Task: estimate the rev-vdW-DF2 result for the band of the Si-O stretch of O bonded to Hf and Si (mixed with the C-C stretch of CH3 bonded to C; the higher in wavenumber of 2 such; 2 modes per cell) at the reacting site after the step O-H* + (O)2Hf(NEtMe)2* → (O)3Hf(NEtMe)* + HNEtMe (earlier: Hf(NEtMe)4 binds at O-H and loses NEtMe as HNEtMe, then the grafted group loses NEtMe as HNEtMe to another O-H) on amorphous SiO2 with 4.1 OH per nm² (1.5 nm² cell) (remark: one small patch, and a learned potential made the glass; the product may have lower forms).
Answer: average bond length for the stretching mode 1.610 Å

Task: estimate the rev-vdW-DF2 result for the band of the antisymmetric Hf-O stretch of O bonded to C and Hf (mixed with the O-C stretch of CH3 bonded to O; one mode per cell) at the reacting site after the step Si-H* + Hf(OMe)4 → Si-Hf(OMe)3* + MeOH on Si(100)-(2×1)-H phase with all dimers doubly occupied as H–Si–Si–H (1.2 nm² cell) (remark: the product may have lower forms).
Answer: average bond length for the stretching mode 1.913 Å